Relaxed structures from a DFT study of Co on Sn's site in SnO2 (P42/mnm)

They can include metastable forms, forms that only their symmetry keeps from distorting, and reference structures, such as a clean host or a free molecule. Many lattices were held, and may come from another functional. Learned potentials proposed many of the starting structures, and made any amorphous part.

A supercell with the defect (1 Co, 80 O and 39 Sn atoms, charge +1, net moment 2 μB), relaxed in HSE06:
120
Lattice="9.5191 -4.7596 -6.4013 -4.7596 -9.5191 6.4013 -9.5191 4.7596 -6.4013" pbc="T T T"
O 0.887 -0.853 -11.344
Sn -0.001 0 -9.659
O 1.421 -3.261 -9.623
O -1.461 -1.457 -9.612
O -3.261 1.426 -9.625
O -3.843 -5.702 -7.992
O -0.935 -3.841 -7.998
O 3.827 -3.835 -8.013
Sn -2.38 -2.367 -7.987
Sn 2.363 -2.369 -8.006
O -3.84 -0.916 -8
O 0.909 -0.915 -8.026
O -5.683 0.94 -8.009
Co -4.658 -9.417 -6.401
O -3.375 -8.14 -6.401
O -1.495 -6.26 -6.401
O 3.304 -6.216 -6.401
Sn -4.76 -4.755 -6.401
Sn -0.012 -4.768 -6.401
Sn 4.735 -4.743 -6.401
O -3.303 -3.299 -6.401
O 1.446 -3.3 -6.401
O 6.202 -3.303 -6.401
O -6.226 -1.448 -6.401
O -1.452 -1.449 -6.401
Sn -4.773 0.016 -6.401
O -8.058 1.448 -6.401
O -3.294 1.452 -6.401
O -5.613 -8.633 -4.945
O -0.927 -8.606 -4.808
O 3.857 -8.592 -4.803
Sn -7.12 -7.156 -4.823
Sn -2.392 -7.161 -4.79
Sn 2.38 -7.138 -4.8
O -3.843 -5.702 -4.811
O 0.915 -5.678 -4.801
O 5.711 -5.671 -4.822
O -5.681 -3.84 -4.798
O -0.935 -3.841 -4.805
O 3.827 -3.835 -4.79
Sn -7.139 -2.38 -4.8
Sn -2.38 -2.367 -4.816
Sn 2.363 -2.369 -4.796
O -8.604 -0.916 -4.792
O -3.839 -0.916 -4.802
O 0.908 -0.915 -4.776
O -5.683 0.94 -4.794
Sn -7.154 2.405 -4.821
Sn 7.104 -7.165 -4.745
O -1.491 -10.954 -3.215
Sn 0.002 -9.524 -3.199
Sn 4.754 -9.536 -3.193
O -3.308 -8.065 -3.2
O 1.461 -8.063 -3.203
O 6.208 -8.071 -3.17
O -6.192 -6.255 -3.216
O -1.465 -6.212 -3.199
O 3.309 -6.215 -3.205
Sn -9.517 -4.764 -3.202
Sn -4.765 -4.777 -3.208
Sn -0.008 -4.751 -3.201
Sn 4.761 -4.753 -3.198
O -8.058 -3.303 -3.198
O -3.311 -3.312 -3.231
O 1.421 -3.261 -3.179
O -10.984 -1.452 -3.202
O -6.21 -1.456 -3.197
O -1.461 -1.457 -3.191
Sn -9.527 0.008 -3.2
Sn -4.759 0.007 -3.203
O -3.262 1.427 -3.178
Sn -0.002 0.001 -3.144
Sn -2.415 -2.405 -1.656
Sn 2.399 -11.916 -1.579
O 0.923 -10.459 -1.606
O -5.676 -8.607 -1.626
O -0.918 -8.6 -1.599
O 3.838 -8.6 -1.603
Sn -7.131 -7.154 -1.605
Sn -2.373 -7.143 -1.598
Sn 2.38 -7.139 -1.601
O -8.584 -5.688 -1.609
O -3.817 -5.662 -1.597
O 0.915 -5.675 -1.609
O -10.446 -3.846 -1.593
O -5.662 -3.832 -1.599
O -0.921 -3.797 -1.579
Sn -11.912 -2.401 -1.612
Sn -7.139 -2.379 -1.602
Sn 2.366 -2.355 -1.58
O -8.604 -0.919 -1.6
O -3.808 -0.911 -1.58
O 0.885 -0.852 -1.456
O -1.469 -10.976 0
O 3.286 -10.953 0
Sn -4.755 -9.512 0
Sn 0.009 -9.532 0
O -3.303 -8.055 0
O 1.457 -8.059 0
O -10.949 -6.228 0
O -6.205 -6.228 0
O -1.455 -6.211 0
Sn -9.502 -4.768 0
Sn -4.757 -4.763 0
Sn 0.009 -4.77 0
O -8.054 -3.304 0
O -3.256 -3.247 0
O -1.309 -1.303 0
O 0.922 -10.459 1.606
O -5.676 -8.607 1.626
O -0.918 -8.6 1.599
Sn -7.131 -7.154 1.605
Sn -2.372 -7.143 1.598
O -8.583 -5.688 1.609
O -3.817 -5.662 1.597
O -0.921 -3.797 1.579
O -1.492 -10.953 3.215
O -3.307 -8.065 3.2
O -6.192 -6.254 3.215
O -5.614 -8.631 4.943

A supercell with the defect (1 Co, 80 O and 39 Sn atoms, charge +1, net moment 4 μB), relaxed in HSE06:
120
Lattice="9.5191 -4.7596 -6.4013 -4.7596 -9.5191 6.4013 -9.5191 4.7596 -6.4013" pbc="T T T"
O 0.859 -0.878 -11.36
O 1.438 -3.254 -9.622
O -1.455 -1.453 -9.622
O -3.268 1.43 -9.623
O -3.832 -5.711 -7.979
O -0.926 -3.84 -8.004
O 3.826 -3.825 -8.011
Sn -2.376 -2.37 -8.004
Sn 2.378 -2.358 -8.009
O -3.835 -0.919 -8.003
O 0.918 -0.909 -8.031
O -5.675 0.938 -8.006
O -3.331 -8.098 -6.401
O -1.456 -6.222 -6.401
O 3.293 -6.215 -6.401
Sn 4.74 -4.754 -6.401
Sn -4.762 -4.74 -6.401
Sn 0.015 -4.739 -6.401
O -3.296 -3.299 -6.401
O 1.455 -3.277 -6.401
O 6.193 -3.296 -6.401
O -6.209 -1.464 -6.401
O -1.451 -1.457 -6.401
Sn -4.762 0.005 -6.401
Sn -0.002 -0.005 -6.401
O -8.048 1.441 -6.401
O -3.29 1.451 -6.401
O -5.638 -8.662 -4.958
O -0.936 -8.597 -4.824
O 3.829 -8.613 -4.795
Sn -7.132 -7.155 -4.824
Sn -2.316 -7.086 -4.753
Sn 2.381 -7.138 -4.798
Sn 7.12 -7.15 -4.798
O -3.832 -5.711 -4.824
O 0.919 -5.673 -4.796
O 5.669 -5.684 -4.807
O -5.679 -3.846 -4.794
O -0.926 -3.84 -4.798
O 3.826 -3.825 -4.792
Sn -7.14 -2.378 -4.801
Sn -2.376 -2.37 -4.798
Sn 2.378 -2.358 -4.794
O -8.589 -0.913 -4.802
O -3.835 -0.919 -4.799
O 0.918 -0.909 -4.771
O -5.676 0.938 -4.797
Sn -7.147 2.393 -4.826
Sn -4.756 -9.517 -3.258
O -1.495 -10.939 -3.229
Sn 0 -9.519 -3.2
Sn 4.761 -9.532 -3.198
O -3.292 -8.06 -3.226
O 1.449 -8.058 -3.202
O 6.218 -8.073 -3.192
O -6.184 -6.265 -3.227
O -1.439 -6.2 -3.164
O 3.3 -6.217 -3.2
Sn -9.519 -4.759 -3.201
Sn -4.758 -4.773 -3.203
Sn 4.758 -4.759 -3.201
Sn 0.015 -4.736 -3.19
O -8.07 -3.299 -3.199
O -3.301 -3.314 -3.209
O 1.438 -3.254 -3.18
O -6.219 -1.457 -3.202
O -1.455 -1.453 -3.181
O -10.958 -1.441 -3.237
Sn -9.504 0.024 -3.211
Sn -4.761 0 -3.2
O -3.268 1.43 -3.179
Sn 2.387 -11.915 -1.577
O 0.919 -10.454 -1.606
O -5.668 -8.605 -1.629
O -0.924 -8.601 -1.602
O 3.84 -8.606 -1.607
Sn -7.128 -7.156 -1.609
Sn -2.386 -7.153 -1.59
Sn 2.38 -7.138 -1.6
O -8.585 -5.687 -1.613
O -3.839 -5.693 -1.603
O 0.93 -5.673 -1.599
O -5.69 -3.853 -1.607
O -10.455 -3.837 -1.578
O -0.922 -3.828 -1.592
Sn -7.138 -2.379 -1.603
Sn -2.399 -2.39 -1.604
Sn 2.372 -2.367 -1.575
Sn -11.835 -2.326 -1.648
O -8.6 -0.913 -1.605
O -3.85 -0.924 -1.595
O 0.859 -0.878 -1.442
O -1.465 -10.962 0
O 3.3 -10.966 0
Sn 0.009 -9.524 0
O -3.31 -8.072 0
O 1.462 -8.065 0
O -10.958 -6.211 0
O -6.215 -6.232 0
O -1.461 -6.226 0
Sn -9.486 -4.773 0
Sn -4.768 -4.769 0
Sn -0.005 -4.765 0
O -8.06 -3.3 0
O -3.313 -3.31 0
O -1.477 -1.465 0
Co -0.141 -0.14 0
O 0.919 -10.455 1.607
O -5.668 -8.605 1.629
O -0.924 -8.601 1.602
Sn -7.128 -7.156 1.609
Sn -2.386 -7.152 1.59
O -8.585 -5.687 1.613
O -3.839 -5.693 1.603
O -0.923 -3.828 1.592
O -1.495 -10.939 3.229
O -3.292 -8.06 3.226
O -6.184 -6.265 3.227
Sn -4.756 -9.517 3.258
O -5.638 -8.662 4.957
